First-principles data

With PBEsol ΔSCF on r2SCAN+rVV10 geometries, we obtain for an N atom (in C4H13N2OZr; bonded to 2 C and Zr) of the adsorbed product of the step O-Zr(NMe2)3* + H2O → O-Zr(NMe2)2(OH)* + HNMe2 (earlier: Zr(NMe2)4 binds at O-H and loses NMe2 as HNMe2) on amorphous InGaZnO4 with 6.9 OH per nm² (coverage 0.86 per nm²) (remark: not checked against measurements; one small patch, and a learned potential made the glass; the surface is metastable, as it has a lower form; the product may have lower forms) a N 1s BE shift vs. N bonded to 2 C and Zr in TDMAZ vapor of -0.32 eV.